Computed values

r2SCAN predicts that C$_{3}$Si$_{3}$N$_{8}$ in P-6 has a crystal density of 3.363 g/cm3, a nearest-neighbor distance averaged over all atoms of 1.539 Å, a lattice parameter along the a axis of 7.044 Å, a unit-cell parameter c of 2.670 Å and a C-site bond length averaged over the 4 nearest neighbours of 1.517 Å.

r2SCAN gives Al$_{2}$PtRu in P4/mmm a crystal density of 10.69 g/cm3, a nearest-neighbor distance averaged over all atoms of 2.606 Å, a lattice parameter along the a axis of 4.177 Å, a unit-cell parameter c of 3.118 Å and a Ru-site bond length averaged over the 12 nearest neighbours of 2.722 Å.

r2SCAN gives GaIn$_{5}$P$_{3}$Sb$_{3}$ in P3m1 a crystal density of 5.194 g/cm3, a nearest-neighbor distance averaged over all atoms of 2.614 Å, a lattice parameter along the a axis of 4.354 Å, a unit-cell parameter c of 21.46 Å and a P-site bond length averaged over the 4 nearest neighbours of 2.585 Å.

PBEsol gives IrPd$_{6}$Fe in P4/mmm (remark: doubtful) a crystal density of 12.93 g/cm3, a nearest-neighbor distance averaged over all atoms of 2.705 Å, a lattice parameter along the a axis of 3.857 Å, a unit-cell parameter c of 7.652 Å and an Ir-site bond length averaged over the 12 nearest neighbours of 2.733 Å.

r2SCAN gives Ta2W3Sn in Cmmm a crystal density of 16.59 g/cm3, a nearest-neighbor distance averaged over all atoms of 2.803 Å, a lattice parameter along the a axis of 4.501 Å, a cell length b of 13.61 Å, a unit-cell parameter c of 3.373 Å and a Ta-site bond length averaged over the 14 nearest neighbours of 3.005 Å.

HSE06 gives SnZnCdMgS$_{4}$ in I-4 a crystal density of 3.724 g/cm3, a nearest-neighbor distance averaged over all atoms of 2.452 Å, a lattice parameter along the a axis of 5.962 Å, a unit-cell parameter c of 11.27 Å and a Sn-site bond length averaged over the 4 nearest neighbours of 2.786 Å.

r2SCAN gives CuSrS$_{2}$ in P4/mmm a crystal density of 4.083 g/cm3, a nearest-neighbor distance averaged over all atoms of 2.519 Å, a lattice parameter along the a axis of 4.663 Å, a unit-cell parameter c of 4.027 Å and a S-site bond length averaged over the 2 nearest neighbours of 2.331 Å.

r2SCAN predicts that Sn$_{3}$Cu$_{7}$Co$_{2}$ in Imm2 has a crystal density of 9.279 g/cm3, a nearest-neighbor distance averaged over all atoms of 2.620 Å, a lattice parameter along the a axis of 3.928 Å, a cell length b of 11.74 Å, a unit-cell parameter c of 7.128 Å and a Co-site bond length averaged over the 12 nearest neighbours of 2.686 Å.

r2SCAN predicts that ZnAgSr in P-62m has a crystal density of 5.852 g/cm3, a nearest-neighbor distance averaged over all atoms of 2.963 Å, a lattice parameter along the a axis of 7.588 Å, a unit-cell parameter c of 4.454 Å and a Zn-site bond length averaged over the 12 nearest neighbours of 3.221 Å.

r2SCAN gives TiSc$_{2}$Ge in Cmcm a crystal density of 4.503 g/cm3, a nearest-neighbor distance averaged over all atoms of 2.880 Å, a lattice parameter along the a axis of 6.438 Å, a cell length b of 9.977 Å, a unit-cell parameter c of 4.832 Å and a Sc-site bond length averaged over the 12 nearest neighbours of 3.042 Å.

r2SCAN gives In6AlP2Sb5 in R3m a crystal density of 5.216 g/cm3, a nearest-neighbor distance averaged over all atoms of 2.683 Å, a lattice parameter along the a axis of 4.462 Å, a unit-cell parameter c of 76.81 Å and an Al-site bond length averaged over the 4 nearest neighbours of 2.570 Å.

r2SCAN predicts that copper(II) bromide in I-42d has a crystal density of 4.586 g/cm3, a nearest-neighbor distance averaged over all atoms of 2.367 Å, a lattice parameter along the a axis of 5.542 Å, a unit-cell parameter c of 10.53 Å and a Cu-site bond length averaged over the 4 nearest neighbours of 2.367 Å. Experimentally, CuBr2 (C2/m) has a density of 4.71 g/cm³ (293 K).

PBEsol predicts that NiLiNa$_{2}$H$_{6}$ in Fm-3m has a crystal density of 2.234 g/cm3, a nearest-neighbor distance averaged over all atoms of 1.794 Å, a lattice parameter along the a axis of 7.046 Å and a Ni-site bond length averaged over the 6 nearest neighbours of 1.570 Å.

PBEsol predicts that ZnAg$_{2}$Cl$_{4}$ in Fmm2 has a crystal density of 3.811 g/cm3 and a nearest-neighbor distance averaged over all atoms of 2.345 Å.

r2SCAN gives Pd$_{7}$Au$_{3}$ in C2/m a crystal density of 14.15 g/cm3, a nearest-neighbor distance averaged over all atoms of 2.791 Å, a lattice parameter along the a axis of 14.38 Å, a cell length b of 3.958 Å, a unit-cell parameter c of 5.613 Å and a lattice angle β of the conventional cell of 101.1 °.

r2SCAN gives ZnV$_{3}$ in Pm-3m a crystal density of 6.745 g/cm3, a nearest-neighbor distance averaged over all atoms of 2.668 Å, a lattice parameter along the a axis of 3.773 Å and a Zn-site bond length averaged over the 12 nearest neighbours of 2.668 Å.

r2SCAN predicts that Cd$_{4}$S$_{3}$Te in C2/m has a crystal density of 6.238 g/cm3, a nearest-neighbor distance averaged over all atoms of 2.709 Å, a lattice parameter along the a axis of 13.20 Å, a cell length b of 3.971 Å, a unit-cell parameter c of 6.952 Å and a lattice angle β of the conventional cell of 100.2 °.

HSE06 predicts that Cs$_{2}$HAuCl$_{6}$ in I4/mmm has a crystal density of 3.683 g/cm3, a nearest-neighbor distance averaged over all atoms of 2.362 Å, a lattice parameter along the a axis of 7.781 Å, a unit-cell parameter c of 10.07 Å and a mean distance between the Cl site and its first-shell neighbors of 2.044 Å.

r2SCAN+rVV10 predicts that CuGeOS in P4/nmm has a crystal density of 4.315 g/cm3, a nearest-neighbor distance averaged over all atoms of 2.183 Å, a lattice parameter along the a axis of 3.416 Å and a mean distance between the Cu site and its first-shell neighbors of 2.340 Å.

r2SCAN gives Ni$_{5}$CoS$_{8}$ in F-43m (uniaxially strained by +0.8% along [110]) a crystal density of 4.927 g/cm3, a nearest-neighbor distance averaged over all atoms of 2.178 Å, a minimum first-shell distance around S of 2.127 Å, a d$_{max}$ from S to its first coordination shell of 2.284 Å and a mean transverse strain ε$_{trans}$ of -0.244 %.

r2SCAN gives PbCrF6 in Fm-3m a crystal density of 3.996 g/cm3, a nearest-neighbor distance averaged over all atoms of 1.903 Å, a lattice parameter along the a axis of 8.529 Å and a Pb-site bond length averaged over the 6 nearest neighbours of 2.437 Å.

r2SCAN+D3(BJ) predicts that C$_{42}$H$_{24}$N$_{16}$Se$_{2}$ in P-1 has a crystal density of 1.593 g/cm3, a nearest-neighbor distance averaged over all atoms of 1.181 Å, a lattice parameter along the a axis of 6.884 Å, a cell length b of 11.74 Å, a unit-cell parameter c of 11.90 Å and a Se-site bond length averaged over the 2 nearest neighbours of 1.470 Å.

HSE06 gives Zn$_{3}$Mg$_{2}$Te$_{5}$ in Imm2 a crystal density of 4.762 g/cm3, a nearest-neighbor distance averaged over all atoms of 2.687 Å, a lattice parameter along the a axis of 4.421 Å, a cell length b of 22.25 Å, a unit-cell parameter c of 6.259 Å and a Te-site bond length averaged over the 4 nearest neighbours of 2.716 Å.

r2SCAN gives rubidium uranate in Cmmm a crystal density of 4.702 g/cm3, a nearest-neighbor distance averaged over all atoms of 2.276 Å, a lattice parameter along the a axis of 8.525 Å, a cell length b of 11.04 Å, a unit-cell parameter c of 3.548 Å and a Rb-site bond length averaged over the 6 nearest neighbours of 2.892 Å.